Simulation summary

Crystal; Space group; Case; Theory; Result
Pt4NiPd3Si8; Pm; -; RPBE; "density of states N(E) averaged over approximately E_F ± 0.4 eV 0.287 states/eV per atom; energy relative to the composition-weighted average of PtNiSi2 and PtPdSi2 in their Pm forms 2.016 meV per atom"
half-Heusler MgCuSn; -; B_i^{×}, 24-atom cell; GGA-PBE; density of states N(E) averaged over approximately E_F ± 0.4 eV 0.324 states/eV per atom